DFT results

Q: What does r2SCAN+rVV10 give for K3BeF5 (space group I4/mcm)?
A: The lowest zone-center optical phonon frequency is 64 cm-1 and the maximum zone-center phonon frequency with LO-TO splitting is 900 cm-1.